Crystal; Method; Result
Cu Σ9(114) grain boundary (structure 2); r2SCAN (on a learned potential's structure, mesh ang: 49); grain boundary energy per unit area 0.78 J/m2
Σ3 (111) twin boundary in molybdenum; PET-MAD (a learned potential); "grain boundary energy per unit area 1.796 J/m2; excess volume Vex 0.205 Å"
(10-12) grain-boundary interface in ruthenium; r2SCAN (on a learned potential's structure, mesh ang: 32); grain boundary energy per unit area 1.02 J/m2